DFT results

When MoMn₃Ni₁₂ [Im-3m, No. 229] is calculated with DFT-r2SCAN, the shear modulus is 102 GPa and the Young modulus is 261 GPa.